1. Te2O5(10-1) [P21]/BaAgSb(0001) [P63/mmc] stack, lattice match 2: r2SCAN+rVV10 W_sep 1.68 J/m2, minimum distance across the interface d_min 2.52 angstrom, interface dipole potential 4.00 eV
2. P-3m1 Ti2O(01-11) on P63/mmc Ru(10-10): r2SCAN+rVV10 W_sep 4.99 J/m2, minimum distance across the interface d_min 2.37 angstrom, work function difference (Ti2O minus Ru) -1.26 eV
3. Cu2CdSiS4(010) [Pmn21]/NaI(100) [Fm-3m] stack: r2SCAN+rVV10 W_sep 0.229 J/m2, minimum distance across the interface d_min 2.77 angstrom, interface dipole potential 0.380 eV
4. Fm-3m Au(100) on I4/mcm Mo2B(211): r2SCAN+rVV10 W_sep 3.20 J/m2, minimum distance across the interface d_min 2.16 angstrom, work function difference (Au minus Mo2B) 0.384 eV
5. ScNi2(110) [Fd-3m]/Ru(10-11) [P63/mmc] stack, lattice match 2: r2SCAN+rVV10 W_sep 4.61 J/m2, minimum distance across the interface d_min 2.31 angstrom, work function difference (ScNi2 minus Ru) -0.763 eV
6. AsS2(100) [P21]/Ta3N5(001) [Cmcm] stack: r2SCAN+rVV10 W_sep 1.17 J/m2, minimum distance across the interface d_min 1.86 angstrom, interface dipole potential 0.453 eV
7. Bi2Se2S bilayer: r2SCAN+rVV10 (remark: this method failed a lab check: work of separation) work of separation W_sep 0.287 J/m2
8. Pt(100) [Fm-3m]/La(100) [Fm-3m] stack, lattice match 2: r2SCAN+rVV10 W_sep 4.55 J/m2, minimum distance across the interface d_min 2.58 angstrom, work function difference (Pt minus La) 3.02 eV
9. Ia-3 Dy2O3(110) on F-43m GaP(110): r2SCAN+rVV10 W_sep 1.61 J/m2, minimum distance across the interface d_min 1.90 angstrom, interface dipole potential -2.63 eV
10. P4/nmm BiOF(001) on P63/mmc GaSe(0001): r2SCAN+rVV10 W_sep 0.272 J/m2, minimum distance across the interface d_min 3.02 angstrom, interface dipole potential 0.136 eV
11. CrN(100) [Fm-3m]/Sr3P4(110) [Fdd2] stack: r2SCAN+rVV10 W_sep 0.926 J/m2, minimum distance across the interface d_min 2.49 angstrom, interface dipole potential 0.696 eV
12. Pbca PdS2(001) on P42/mnm SnO2(100): r2SCAN+rVV10 W_sep 0.328 J/m2, minimum distance across the interface d_min 2.78 angstrom, interface dipole potential -1.10 eV